Computed values

DFT (PBEsol) run on B2 PdAl finished: mean density of states in a window of roughly ±0.4 eV centred on EF = 0.320 states/eV per atom
hybrid DFT (HSE06) run on NbMoAs4 (space group P2/m, #10), m/n superlattice, m = 1, n = 1 finished: theoretical band gap Eg = 0.00 eV